Simulation summary

Compound	Space group	Method	per-atom electron population of the occupied Ti(3d) states	Mean energy of the filled titanium 3d states measured from the valence band edge [eV]	per-atom electron population of the occupied Co(3d) states	Mean energy of the filled cobalt 3d states measured from the valence band edge [eV]	per-atom electron population of the occupied Rh(4d) states	Mean energy of the filled rhodium 4d states measured from the valence band edge [eV]
Ti2CoRhBi2	#6	DFT (r2SCAN)	2.8	-1.66	8.1	-1.53	8.4	-2.84